Simulation summary

1. a-InGaZnO4 functionalized with OH at 6.9 groups/nm², Cl atom (in ClHInO; bonded to In; accepting an H bond from O) of the adsorbed product of the step O-InCl2* + H2O → O-InCl(OH)* + HCl (earlier: InCl3 monomer binds at O-H and loses Cl as HCl), areal coverage of 0.86 per square nanometer: r²SCAN+rVV10 (remark: one small patch, and a learned potential made the glass; the surface is metastable, as it has a lower form; the product may have lower forms) bond length Cl-In 2.37 Å, hydrogen-bond length from H to its acceptor (accepted from O) 2.41 Å, height above the adsorbate-free surface's top heavy atom 1.2 Å
2. (101)-oriented α-cristobalite SiO2 with a single-silanol surface concentration of 4.9 × 10¹⁴ cm⁻², Cl atom (bonded to In; accepting 2 H bonds from O) of intact adsorbed InMe2Cl, areal coverage of 0.61 per square nanometer: r²SCAN+rVV10 bond length Cl-In 2.49 Å, shortest hydrogen-bond length from H to its acceptor (accepted from O) 2.14 Å, height above the adsorbate-free surface's top heavy atom 1.7 Å